an M-phase (P21/c) ZrO<sub>2</sub> (111) film with 5 layers of metal ions and vacuum on both sides (H<sub>2</sub>O coverage of 5 per 49 Å² on each side) was studied in one-shot HSE06 on r²SCAN+rVV10 orbitals and geometries (remark: not checked against measurements), where its energy relative to the bulk monoclinic (P21/c) phase and free H2O at 0 K equals -89.4 meV per cation.
Within one-shot HSE06 on r²SCAN+rVV10 orbitals and geometries, a free-standing (211) film of 5 cation layers cut from antipolar orthorhombic (Pbca) HfO2 (indexed on a 10.0 × 5.2 × 5.0 Å cell, with 4 H2O taken up on each face per 89 Å² cell) (remark: not checked against measurements) is found to have an energy relative to the bulk monoclinic (P21/c) phase and free H2O at 0 K of 161.3 meV per cation and an energy of the crystal that it was cut from relative to the bulk monoclinic (P21/c) phase of 56.9 meV per cation.